Computed values

PET-OMat-S (machine-learned potential) predicts that Al5PAs4 (space group Imm2, No. 44) has an average volume per atom of 23.0 A^3/atom.